{"compound": "hydroxylated wurtzite ZnO(101̄0) bearing terminal OH, bridging OH and H₂O at 3.0, 3.0 and 3.0 per nm² respectively", "system": "C atom (in C5H7O2; bonded to 3 H and C; one of 2 alike) of reacted acetylacetone (enol) (split into C5H7O2 (on Zn) and H (on O)), θ = 0.75 nm⁻²", "method": "r2SCAN+rVV10", "remark": "other products may be lower", "C–H bond length [angstrom]": 1.09, "bonded C–C distance [angstrom]": 1.50, "perpendicular height above the outermost heavy atom of the adsorbate-free substrate [angstrom]": 2.2}
{"compound": "t-zirconia", "system": "Ce substituting for Zr", "method": "HSE06", "remark": "this charge state isn't settled", "Ce–O nearest-neighbour bond length for charge +2 [angstrom]": 2.17, "off-centre displacement of the Ce atom at charge +2 [angstrom]": 0.06}